Simulation summary

## triclinic GdBi15Te16Se16 in P1, (10-1) face
r2SCAN+rVV10 results
surface formation energy: 0.41 J m⁻²